RPBE gives grain-boundary Y in bcc Mo, S3 (111)[1-10] symmetric tilt boundary (one solute atom per 0.69 nm²) (remark: the same calculation in r2SCAN missed its lab check) a solute segregation energy to the lowest-energy site from a substitutional site in bulk Mo (negative if bound) of -1.19 eV.